Simulation summary

| Crystal | Functional | Reactant Ge-H distance to the leaving group [Å] | sum of Wiberg-Mayer bond orders to the leaving ligand | Relaxed force constant of the dissociating bond [N/m] | Σq_Bader over the atoms of the leaving ligand, reactant state [e] | Electronic bond dissociation energy without fragment relaxation [kJ/mol] |
|---|---|---|---|---|---|---|
| the gas-phase reaction GeH3 → GeH2 + H | PBE0-D3(BJ) | 1.531 | 0.98 | 261 | -0.33 | 290 |